DFT results

Calculations on an O atom (bonded to 1 In, 1 Ga and 1 Zn; 2.98 Å from the defect) at an O vacancy (charge +2; the missing O was bonded to 2 In and 1 Ga; nearest metals In at 2.2 Å, Ga at 2.8 Å, In at 3.0 Å, Zn at 3.2 Å and Ga at 3.3 Å) in amorphous In-Ga-Zn-O (In:Ga:Zn = 1:3:2) with r2SCAN (remark: not checked against measurements; a learned potential made the glass; without the cell's charged background, about 0.2 eV higher per unit of positive charge; with the core hole its sign may differ) yield an initial-state O 1s binding-energy shift (relative to its element's mean in the defect-free film) of 0.09 eV and an initial-state O 1s binding-energy shift (relative to the same atom without the defect) of 0.14 eV. With HSE06 ΔSCF on r²SCAN+rVV10 geometries, we obtain for a Cl atom (bonded to Al; accepting an H bond from O; one of 3 alike) of intact adsorbed AlCl3 on hydroxylated anatase TiO2(001), with 4.7 terminal OH per nm² (coverage 0.78 per nm²) (remark: its lab check passed, but had no case like this; the real surface's full reconstruction is left out) a core-level Cl 2p3/2 binding energy (from the vacuum level of the adsorbate-free surface, calibrated to one measured line) of 204.38 eV.